Computed values

DFT (PBEsol) run on PbSnSeTe (R3m) (remark: doubtful: the gap is so narrow that the bands may be crossed or inverted) finished: theoretical energy gap = 0.11 eV